First-principles data

YSeH (P-6m2, hexagonal), +1.5% biaxial strain parallel to (0001) / LDA / average electron effective mass: 0.27 m0
Sc2AlN3 (R3, rhombohedral), fixed In2AlN3 cell / LDA (remark: doubtful) / average electron effective mass: 1.13 m0
Cs2Pt3S2Se2 (Fmm2, orthorhombic), +3% uniaxial strain parallel to [100] / GGA-PBEsol (remark: doubtful) / average electron effective mass: 0.96 m0
CuC5N3H4S (P21, monoclinic) / PBE+D3 / average electron effective mass: 4.69 m0
PbSc2ZrO6 (I-42m) / GGA-PBE (remark: doubtful) / average electron effective mass: 1.60 m0
RbAlO2 (Fd-3m), -0.8% biaxial strain in the (111) plane / GGA-PBEsol / average electron effective mass: 0.38 m0
In2GaAlN4 (P3m1), -0.8% biaxial strain in the (0001) plane / GGA-PBEsol / average electron effective mass: 0.09 m0
SnGe2STe2 (Cm, monoclinic), +2% uniaxial strain parallel to [010] / GGA-PBE / average electron effective mass: 0.35 m0
Mg2Zn3O5 (Imm2, orthorhombic), -2.25% biaxial strain parallel to (001) / LDA / average electron effective mass: 0.25 m0
LiBiHf2O6 (I-42m), at 4 GPa / GGA-PBEsol / average electron effective mass: 0.45 m0
SrCaTiSnO6 (Pmmm, orthorhombic) / LDA+U / average electron effective mass: 0.41 m0
GeSi4C5 (I-4m2, tetragonal), -2.4% uniaxial strain parallel to [110] / r2SCAN+D3(BJ) / average electron effective mass: 0.30 m0
GeSi3 (Pmn21, orthorhombic) / GGA-PBE (remark: doubtful) / average electron effective mass: 0.27 m0
GaAlN2 (P3m1), +1% biaxial strain in the (0001) plane / GGA-PBEsol / average electron effective mass: 0.23 m0
GeSc2TiO6 (R3, rhombohedral), -1% biaxial strain parallel to (0001) / LDA (remark: doubtful) / average electron effective mass: 1.56 m0
KAuS5 (Ibam), +3.6% shear strain between [010] and [001] / GGA-PBE (remark: doubtful: the differences between the cells may be largely numerical noise or rounding) / average electron effective mass: 0.91 m0
Ga2AlP3 (C222, orthorhombic), +3% biaxial strain in (010), no Poisson relaxation / GGA-PBE (remark: doubtful) / average electron effective mass: 0.19 m0
NaBiF6 (sodium hexafluorobismuthate) (Fm-3m, cubic), fixed NaSbF6 cell / rev-vdW-DF2 / average electron effective mass: 0.93 m0
WSSe (P3m1, trigonal) / PBE+D3(BJ) / average electron effective mass: 0.53 m0
Sn3GeS8 (P2/m, monoclinic), fixed Sn3GeSe8 cell / PBE+D3(BJ) / average electron effective mass: 0.26 m0
SnSi5C6 (P3m1), -1.2% biaxial strain in the (10-10) plane / GGA-PBEsol / average electron effective mass: 0.41 m0
GeZrTi2O8 (I-4m2, tetragonal) / GGA-PBEsol / average electron effective mass: 1.04 m0
KScBiTaO6 (P4mm, tetragonal) / GGA-PBE / average electron effective mass: 0.56 m0
Ge4SSe3 (Pm, monoclinic), at p = 2 GPa / rev-vdW-DF2 / average electron effective mass: 0.19 m0